DFT results

Within r2SCAN+rVV10, RbTiSe2 (space group R-3m) (remark: the magnetic order is undecided) is found to have a net spin moment of 0.00 μB per atom.

Within r2SCAN+U, Ti6Ba2O13 (space group C2/m) is found to have a net spin moment of 0.00 μB per atom.

Within r2SCAN+rVV10, In2Zn5Te8 (space group I-4m2) is found to have a net spin moment of 0.00 μB per atom.

Within hybrid DFT (HSE06), VMg2O3 (space group P-3m1) is found to have a net spin moment of 0.00 μB per atom.

cadmium pyroborate (space group P-1) was studied in DFT (r2SCAN), where its net spin moment equals 0.00 μB per atom.

TcZr (space group Pm-3m) was studied in DFT (r2SCAN), where its net spin moment equals 0.00 μB per atom.

Zr5MgN6 (space group C2/m) was studied in DFT (r2SCAN), where its net spin moment equals 0.00 μB per atom.

Within r2SCAN+rVV10, vanadium(IV) telluride (space group P-3m1) is found to have a net spin moment of 0.00 μB per atom.

AlScMgO4 (space group P2/m) was studied in hybrid DFT (HSE06), where its net spin moment equals 0.00 μB per atom.

Sm3BiO6 (space group R-3) was studied in r2SCAN+rVV10 (remark: 4f moments left out), where its net spin moment equals 0.00 μB per atom.

TaHf5C6 (space group C2/m) was studied in DFT (r2SCAN), where its net spin moment equals 0.00 μB per atom.

Within r2SCAN+rVV10, WCd8Hg3Se12 (space group P1) is found to have a net spin moment of 0.00 μB per atom.

Within r2SCAN+rVV10, TiBi4 (space group P4/mcc) is found to have a net spin moment of 0.00 μB per atom.

Within DFT (r2SCAN), Al5Ni2Ca (space group Immm) is found to have a net spin moment of 0.00 μB per atom.

GaSnF5 (space group C2/c) was studied in DFT (r2SCAN), where its net spin moment equals 0.00 μB per atom.

La3N2 (space group R-3m) was studied in DFT (r2SCAN), where its net spin moment equals 0.00 μB per atom.

Ni20Ga3B6 (space group Fm-3m) was studied in DFT (r2SCAN), where its net spin moment equals 0.00 μB per atom.

Within DFT (r2SCAN), Al9Ir3Dy2 (space group Cmcm) (remark: 4f moments left out) is found to have a net spin moment of 0.00 μB per atom.

Within DFT (r2SCAN), V4HgO10 (space group C2/m) (remark: the magnetic order is undecided) is found to have a net spin moment of 0.07 μB per atom.

Within DFT (r2SCAN), Al10Si2O19 (space group Pm) is found to have a net spin moment of 0.00 μB per atom.

Within r2SCAN+rVV10, C4H2O3 (space group P212121) is found to have a net spin moment of 0.00 μB per atom.

SnMg3Na2S6 (space group C2/m) was studied in hybrid DFT (HSE06), where its net spin moment equals 0.00 μB per atom.

Within r2SCAN+D4, holmium tritelluride (space group Cmcm) (remark: 4f moments left out) is found to have a net spin moment of 0.00 μB per atom.

Ir16GaCa7O48 (space group Cm) was studied in DFT (r2SCAN), where its net spin moment equals 0.01 μB per atom.